Calculated properties

Q: What does optPBE-vdW give for a neutral vacancy on the Au sublattice (5-fold site) in Ba2Au3InGa4 intermetallic (space group P-4m2, no. 115) (30-atom cell, from the pure elements) (remark: doubtful: it includes the strain energy of another functional's geometry)?
A: The formation energy is 1.6 eV.

Task: estimate the SG4 result for Be4CN8Si3 (space group C2, no. 5).
Answer: mean electron effective mass 0.38 electron masses